DFT results

Task: estimate the SevenNet-l3i5 (machine-learned potential) result for ZrPt3Si4 (Pm) (+1.5% biaxial strain in the (001) plane).
Answer: strain energy per atom 2.854 meV per atom and average in-plane stress (tensile positive) 1.782 GPa